Simulation summary

formula & space group & case & functional & remark & conduction band minimum below the vacuum level [eV] \\
\hline
layered LiO$_2$Rh (11$\bar{2}$0) & - & 7.6 Å film & HSE06 & - & 4.04 \\
magnesium iron fluoride (MgFeF$_4$) & C2/c & (0 0 1)-oriented surface, 7.1 Å film & GGA-PBEsol & - & 4.43 \\
BeCd$_2$SeTe$_2$ (1 0 0) & Imm2 & 8.4 Å film & r²SCAN & - & 3.60 \\
cadmium mercury sulfide (CdHgS$_2$) & P$\bar{4}$m2 & (1 0 0)-oriented surface, 18.6 Å film & LDA & - & 5.23 \\
Hg$_3$S$_2$Se (0 1 0) & Cc & 6.3 Å film & vdW-DF2 & - & 4.33 \\
MgCuAs & P3m1 & (11-20) surface, 6.2 Å film & r²SCAN+D3(BJ) & - & 4.36 \\
cesium sodium telluride (CsNaTe) & P4/nmm & (1 0 0)-oriented surface, 10.5 Å film & GGA-PBEsol & - & 1.79 \\
AgBO$_4$Zn$_2$ (1 0 0) & I$\bar{4}$2m & 9.5 Å film & LDA & - & 6.01 \\
rubidium calcium zinc selenide (Rb$_2$CaZn$_2$Se$_4$) & C2/m & (0 1 0)-oriented surface, 8.2 Å film & r²SCAN & - & 2.54 \\
magnesium cadmium oxide (MgCd$_2$O$_3$) & Cc & (0 1 0)-oriented surface, 5.2 Å film & HISS & - & 3.47 \\
Al$_2$SSi (1 1 0) & I$\bar{4}$2d & 7.8 Å film & r²SCAN+D4 & - & 4.27 \\
In5N2AsSb2 & Cm & (010) surface, 8.0 Å film & r²SCAN & - & 4.32 \\
InGa3Se3S & - & sheet & r²SCAN & - & 3.90 \\
vanadium tin platinum selenide (VSnPtSe$_6$) & Cm & nanosheet, 1 layer & r²SCAN+D3(BJ) & doubtful & 5.10 \\
zinc vanadium oxide (ZnVO$_3$) & P$\bar{1}$ & (0 0 1)-oriented surface, 15.0 Å film & HSE06 & - & 3.68 \\
ZnAlAsSe & R3m & (11-20) surface, 8.0 Å film & TASK & - & 3.03 \\
AlSbTe$_3$ (0 0 1) & P$\bar{1}$ & 21.5 Å film & r²SCAN & - & 4.36 \\
lanthanum oxide (LaO$_3$) & Cmcm & (0 0 1)-oriented surface, 4.2 Å film & HSE06 & - & 3.49 \\
CdIn$_4$SSb$_4$ (11$\bar{2}$0) & R3m & 6.8 Å film & LDA & - & 4.48 \\
CaBi2S4 & R-3m & sheet, 2 layers & PBEsol+D3(BJ) & - & 4.95 \\
IrAsTe & P21/c & (001) surface, 12.4 Å film & SCAN+rVV10 & - & 4.66 \\
AlGeO3 & P-31m & (10-10) surface, 4.2 Å film & HSE06 & - & 3.08 \\
Br$_2$Cl$_2$MgRb$_2$ (1 0 0) & I4/mmm & 10.0 Å film & HSEsol & - & 1.64 \\
Cu2CrS4 & P-42m & sheet, 2 layers & HISS & - & 4.79 \\